Compound & Symmetry & Functional & Shear modulus [GPa] & Young's modulus [GPa] \\
\hline
Li2Mn3Si2O8 & P1 & r²SCAN+U & 29 & 77 \\
Y$_5$Co$_5$Ga & Cmcm & r²SCAN+rVV10 & 29 & 79 \\
InCrTeO6 & P321 & DFT-r2SCAN & 88 & 227 \\
BaSn$_5$ & P6/mmm & DFT-r2SCAN & 15 & 39 \\
SrAg$_2$In$_3$ & C2/m & DFT-r2SCAN & 21 & 56 \\
Ca$_2$(CN$_2$)F$_2$ & P$\bar{3}$m1 & r²SCAN+rVV10 & 16 & 45 \\
La$_4$IrHg & F$\bar{4}$3m & DFT-r2SCAN & 19 & 51 \\
YMoN$_3$ & C2/c & r²SCAN+rVV10 & 44 & 110 \\